bare Ni(111), ordered monolayer of the phosphonic acid C8H19O3P (R-PO(OH)2 → RPO3H* + ½ H2, R = octyl), 4.81 molecules per nm², 1 per cell / rev-vdW-DF2 (remark: not checked against measurements; uncertain by about 0.2 μB) / adsorption-induced change in the spin magnetic moment of the ferromagnetic slab: 0.2 μB per molecule